First-principles data

Crystal & Symmetry & Functional & Θ_D (elastic) [K] \\
\hline
CuRh3 & P4/mmm & DFT (PBEsol) & 465.0 \\
GaAl3P3Sb & Cm & GFN1-xTB (tight binding) & 361.7 \\
CaSr3S2O2 & Cmmm & MACE-MPA-0+D3(BJ) (machine-learned potential) & 398.8 \\
AuNaF6 & R-3 & vdW-DF-C09 & 246.7 \\